{"formula": "KCu2TaSe4", "sg": "Pm", "case": "neutral O_i, 32-atom supercell", "xc": "DFT-r2SCAN", "maximum change in position of a host atom [Å]": 0.871}
{"formula": "Nb4PdPt3Ge4", "sg": "Pm", "xc": "DFT-r2SCAN", "density of states within about 0.4 eV of the Fermi energy [states/eV per atom]": 0.548, "Hill shear modulus [GPa]": 64.34, "E_VRH [GPa]": 174.5, "mixing enthalpy with respect to Pnma NbPtGe and Pnma NbPdGe [meV/atom]": -3.199, "Poisson's ratio (Voigt–Reuss–Hill average)": 0.356, "polycrystalline longitudinal sound velocity [km/s]": 4.950}